Simulation summary

| formula | symmetry | case | functional | remark | result |
|---|---|---|---|---|---|
| Mo5Si3 | I4/mcm, tetragonal | exchange of a host Mo atom with a neighboring Mo vacancy, start site Mo 16k, end site Mo 4b, hop length 3.02 Å, fractional (Δx, Δy, Δz) = (0.28, 0.08, 0.25) | RPBE | not checked against measurements | migration barrier 3.52 eV; migration energy of the reverse jump, Em,rev 2.79 eV |
| HfAl | Cmcm, orthorhombic | exchange of a host Al atom with a neighboring Al vacancy, migration path of 3.25 Å, initial-to-final site vector (1, 0, 0) in crystal coordinates | DFT (PBEsol) | not checked against measurements | migration barrier 1.48 eV |